Calculated properties

| crystal | system | method | remark | result |
|---|---|---|---|---|
| chlorinated α-Al2O3(0001), with 5.1 terminal Cl and 5.1 bridging OH per nm² | C atom (in C4H12NSi; bonded to 2 H, N and C; one of 2 alike) of the adsorbed product of the step O-H* + SiH2(NEt2)2 → O-SiH2(NEt2)* + HNEt2, coverage 0.73 per nm² | r2SCAN+rVV10 | the product may have lower forms | bond length C-H 1.09 Å; bond length C-N 1.51 Å; bond length C-C 1.52 Å; height above the adsorbate-free surface's top heavy atom 0.4 Å |
| adsorbate-free Ru(0001) | C atom (bonded to 3 H and N; one of 3 alike) of intact adsorbed AlH3(NMe3), coverage 0.99 per nm² | r2SCAN+rVV10 | - | bond length C-H 1.09 Å; bond length C-N 1.48 Å; height above the adsorbate-free surface's top heavy atom 4.3 Å |
| (0001)-oriented wurtzite-phase ZnO, surface-hydroxylated to 5.6 bridging OH groups/nm² | C atom (in C5H15N2Sn; bonded to 3 H and Sn) of the adsorbed product of the step O-H* + SnMe(NMe2)3 → O-SnMe(NMe2)2* + HNMe2, coverage 0.92 per nm² | r2SCAN+rVV10 | the slab has an unscreened polarization field; the product may have lower forms | bond length C-H 1.09 Å; bond length C-Sn 2.18 Å; height above the adsorbate-free surface's top heavy atom 1.8 Å |
| dried amorphous SiO2 surface with strained, exposed Si and a free OH density of 1.4 nm⁻² | C atom (bonded to 3 H and C; 3.6 Å above the adsorbate-free surface's top heavy atom) of intact adsorbed AlEt3, coverage 0.69 per nm² | r2SCAN+rVV10 | one small patch, and a learned potential made the glass; the surface is metastable, as it has a lower form; at best metastable, as a reacted form is lower | bond length C-H 1.09 Å; bond length C-C 1.54 Å |